At the r2SCAN meta-GGA level, tetragonal KMnAs (P4/nmm, tetragonal) shows a Neel temperature of 320 K and a fastest magnon speed of 33 km/s.
At the r2SCAN meta-GGA level, monoclinic Li4GaOsO6 (C2, monoclinic) shows a field gradient Vzz (Os) of 3.84 ×10²¹ V/m² and a field gradient's asymmetry (Os) of 0.74.
At the r2SCAN meta-GGA level, SrNiN (P4/mmm) shows a net moment of 0.00 μB per atom.
At the r2SCAN+SOC level, tetragonal K3RuO4F (I4/mcm, tetragonal) shows an orbital moments (spins along c, Ru) of -0.051 μB, an orbital moments (spins along c, O) of 0.005 μB, an orbital moments (spins along a, Ru) of -0.044 μB and an orbital moments (spins along a, O) of 0.006 μB.